With PW91, we obtain for CuAu-ordered In0.5Ga0.5Sb a theoretical E_gap of 0.0 eV. In experiments on In0.5Ga0.5Sb (alloy, F-43m), the band gap is 0.43 eV.
With HSE06 hybrid DFT, we obtain for a (11-20)-oriented CdPbSSe surface in R3m, #160 (slab thickness = 10.4 Å) an IP of 5.6 eV.
With DFT (PBE), we obtain for GeHfSn4N8 in Pm, #6 an electron effective mass of 0.16 m0.
Calculations on a (11-20)-oriented ordered InP0.6Sb0.4 surface in R3m, #160 (slab thickness = 8.7 Å) with r2SCAN meta-GGA yield a surface formation energy of 0.5 J m-2.
Calculations on a neutral Sn-site vacancy (VSn) in SnAl3Ni4 in Im-3m, #229 (32 atoms per supercell, pure elements as reference) with DFT-LDA (remark: doubtful: it includes the strain energy of another functional's geometry) yield a defect formation energy of 1.8 eV.
Calculations on a neutral Sb-on-P antisite (SbP) in Al4PAs2Sb in Pmm2, #25 (32 atoms per supercell, pure elements as reference) with revPBE+D3(BJ) (remark: doubtful: it includes the strain energy of another functional's geometry) yield a defect formation energy of 1.0 eV.
Calculations on an atomically thin sheet of Cr4O4BrCl3 with r2SCAN meta-GGA (remark: doubtful) yield an IP of 6.3 eV.
With DFT (PBEsol), we obtain for P substituting for Si (site 1 of 3) in GeSi7 in R3 (under -1.5% of biaxial strain in the (0001) plane ({111} on the underlying cubic axes), 1 in 28) a unit-cell parameter a of 9.270 Å, a c-axis length of 5.791 Å, an average distance from the dopant site to its 4 nearest neighbors of 2.342 Å and a lattice volume change on a per-atom basis of -0.183 %.
Calculations on Cl substituting for S in Mo2SSe3 in P3m1 (1 in 4) with DFT-LDA (remark: doubtful: it includes the strain energy of another functional's geometry) yield an energy of substitution of 0.9 eV.
With DFT (PBE), we obtain for ZrS in Pmmn, #59 (biaxially strained by +1% in the (100) plane) a unit-cell parameter a of 3.568 Å, a unit-cell parameter b of 3.643 Å and a c-axis length of 5.591 Å.
Calculations on P substituting for N (PN) (site 1 of 2) in Hf4N3 in I4/mmm, #139 (dopant: P, 6.67%) with DFT (PBE) yield a N(E) within ~0.4 eV of E_F of 0.451 states/eV per atom.
Calculations on Nb2Y3La3O14 in C2, #5 with r2SCAN meta-GGA (remark: doubtful) yield an electron effective mass of 1.66 m0.
Calculations on ordered Si0.5Ge0.25Sn0.25 in R3m, #160 with DFT (PBE) yield a unit-cell parameter a of 4.130 Å and a c-axis length of 20.28 Å.
Calculations on an atomically thin sheet of ordered GaSe0.625S0.375 with DFT (PBE) yield a theoretical E_gap of 2.2 eV.
With r2SCAN meta-GGA, we obtain for a (10-10)-oriented C14 Cr2Ta surface (slab thickness = 8.4 Å) (remark: doubtful) a work function φ of 4.3 eV.
With r2SCAN meta-GGA, we obtain for a (010)-oriented ordered Ga0.4Al0.6 surface in C2/m, #12 (slab thickness = 10.3 Å) (remark: doubtful: it includes the strain energy of another functional's geometry) a surface formation energy of 0.9 J m-2.
With DFT (PBEsol), we obtain for a (11-20)-oriented ordered Ga0.8Al0.2Sb surface in R3m, #160 (slab thickness = 6.5 Å) an average nearest-neighbor distance ⟨d_NN⟩ of 2.646 Å, a film thickness t from the outermost nuclear positions of 4.886 Å and a separation of the closest pair of atoms of 2.632 Å.
Calculations on Ta substituting for Ti (TaTi) in Ti2SrBaO6 in Amm2, #38 (substitution level 1/6) with PET-OMat-S (machine-learned potential) yield an energy of substitution of 0.3 eV.
Calculations on Sn substituting for Ga (SnGa) (site 4 of 4) in ordered Ga0.8Al0.2P in R3m, #160 (dopant: Sn, 25%) with DFT (PBE) (remark: doubtful) yield a net spin magnetic moment per cell of 0.457 Bohr magnetons and a highest spin moment of any atom of 0.080 Bohr magnetons.
Calculations on AlIn5N2Sb4 in Pm, #6 with PBE+D3 yield a theoretical E_gap of 0.0 eV.
With DFT (PBE), we obtain for a (001) film of Mo (about 8 Å thick, with Ag for the outermost Mo) a work function φ of 4.4 eV.
With DFT-LDA, we obtain for a (110)-oriented MoTiN surface in I41md, #109 (slab thickness = 7.4 Å) (remark: doubtful: it includes the strain energy of another functional's geometry) a surface formation energy of 3.2 J m-2.
Calculations on ordered In0.5Al0.5Sb in P3m1, #156 with HSE06@PBE yield a theoretical E_g (direct) of 1.095 eV.
With DFT-LDA, we obtain for a (010)-oriented AlBNP surface in Cm, #8 (slab thickness = 7.7 Å) an IP of 4.6 eV.